Calculated properties

Q: What does DFT (r2SCAN) give for rhombohedral F6 Fr1 Nb1 (R-3, No. 148)?
A: The polycrystalline shear modulus in the Voigt-Reuss-Hill approximation is 5.79 GPa, the E<sub>Hill</sub> is 15.38 GPa, the elastic stiffness constant C<sub>11</sub> is 32.28 GPa, the elastic stiffness constant C<sub>12</sub> is 10.58 GPa and the elastic stiffness constant C<sub>13</sub> is 3.81 GPa.

Q: What does SevenNet-l3i5 (machine-learned potential) give for monoclinic Mn1 Pd10 (C2/m, No. 12)?
A: The polycrystalline shear modulus in the Voigt-Reuss-Hill approximation is 56.91 GPa, the E<sub>Hill</sub> is 151.4 GPa, the Poisson's ratio ν<sub>H</sub> in the Hill approximation is 0.330, the polycrystalline longitudinal elastic wave velocity v<sub>l</sub> is 4.499 km/s, the transverse elastic wave velocity in the polycrystal is 2.267 km/s and the θ<sub>D</sub>^el is 305.1 K.

Q: What does PET-OMAD-S (machine-learned potential) give for orthorhombic S2 Te1 Y2 (Immm, No. 71)?
A: The polycrystalline shear modulus in the Voigt-Reuss-Hill approximation is 23.29 GPa, the E<sub>Hill</sub> is 59.90 GPa, the Poisson's ratio ν<sub>H</sub> in the Hill approximation is 0.286, the polycrystalline longitudinal elastic wave velocity v<sub>l</sub> is 4.292 km/s, the transverse elastic wave velocity in the polycrystal is 2.349 km/s and the θ<sub>D</sub>^el is 253.6 K.

Q: What does PET-OMAD-S (machine-learned potential) give for orthorhombic Au2 Ba1 Se4 Si1 (I222, No. 23)?
A: The polycrystalline shear modulus in the Voigt-Reuss-Hill approximation is 7.35 GPa, the E<sub>Hill</sub> is 20.53 GPa, the Poisson's ratio ν<sub>H</sub> in the Hill approximation is 0.396, the polycrystalline longitudinal elastic wave velocity v<sub>l</sub> is 2.485 km/s, the transverse elastic wave velocity in the polycrystal is 1.033 km/s and the θ<sub>D</sub>^el is 116.9 K.